Calculated properties

With LDA, we obtain for a (100) slab of NpCu2Ge2 in I4/mmm (8.0 Å film) a magnetization M of 0.84 μB/atom.